First-principles data

RhO3 [R-3c]
functional: DFT-r2SCAN
degree of spin polarisation of a current flowing in the best direction: 0.0 %
maximum altermagnetic splitting ΔE<sub>max</sub>: 0.00 eV
mean altermagnetic band splitting: 0.000 eV

orthorhombic LaTeI [#62]
functional: DFT-PBE
average volume per atom: 35.9 Å³ per atom